- low-cristobalite SiO2(101) with 4.9 single silanol groups per square nanometre, reaction O-H* + MoCl5 → O-MoCl4* + HCl (first ligand exchange), 1.63 nm² slab cell: transition-state theory on HSE06-D3(BJ)//r2SCAN+rVV10 with a CCSD(T) cluster correction (remark: r2SCAN+rVV10 missed its lab check on barriers) log10 of the rate of crossing the barrier in s⁻¹ (from the gas at 1 Torr, per free site, 200 °C) 3.8, log10 of the rate of crossing the barrier in s⁻¹ (from the gas at 1 Torr, per free site, 300 °C) 2.9, log10 of the rate of crossing the barrier in s⁻¹ (from the gas at 1 Torr, per free site, 400 °C) 2.4, log10 of the rate constant of crossing the barrier in s⁻¹ (from the adsorbed state, 100 °C) 4.9, log10 of the rate constant of crossing the barrier in s⁻¹ (from the adsorbed state, 200 °C) 6.4, log10 of the rate constant of crossing the barrier in s⁻¹ (from the adsorbed state, 300 °C) 7.3
- H-terminated Si(001)-(2×1), reaction Ge2H6(g) + H* → GeH3* + GeH4(g) (exchange with a surface group; the molecule's Ge atom gives one of its own H atoms to the leaving group, and takes the surface's) at a surface Si atom, 2.36 nm² slab cell: transition-state theory on r2SCAN+rVV10 (remark: not checked against measurements; a lower path may exist) log10 of the rate of crossing the barrier in s⁻¹ (from the gas at 1 Torr, per free site, 400 °C) -8.4, log10 of the rate of crossing the barrier in s⁻¹ (from the gas at 1 Torr, per free site, 600 °C) -5.8, log10 of the rate of crossing the barrier in s⁻¹ (from the gas at 1 Torr, per free site, 800 °C) -4.1, log10 of the rate of crossing the barrier in s⁻¹ (from the gas at 1 Torr, per free site, 1000 °C) -2.9, log10 of the rate constant of crossing the barrier in s⁻¹ (from the adsorbed state, 400 °C) 0.4, log10 of the rate constant of crossing the barrier in s⁻¹ (from the adsorbed state, 600 °C) 3.4
- Si0.5Ge0.5(100)-(2×1), with one F on each dimer atom, etch step F2(g) → F (on a further Ge) + F (on its neighbour Ge and a further Ge), with the surface's Ge-Ge parted (the first reaction of F2 near the Si-Ge back bond of (*Ge)2SiF2; once the site has reacted with 1 F2), at a site where one Ge atom starts bonded to Si at 2.37, Ge at 2.43, Ge at 2.44, Ge at 2.44 Å, 1.22 nm² cell: transition-state theory on RPBE//r2SCAN+rVV10 (remark: r2SCAN+rVV10 missed its lab check on barriers; another bond may react more easily; one random arrangement of the alloy) log10 of the rate of crossing the barrier in s⁻¹ (from the gas at 1 Torr, per free site, 25 °C) -2.1, log10 of the rate of crossing the barrier in s⁻¹ (from the gas at 1 Torr, per free site, 250 °C) 0.3, log10 of the rate of crossing the barrier in s⁻¹ (from the gas at 1 Torr, per free site, 600 °C) 1.7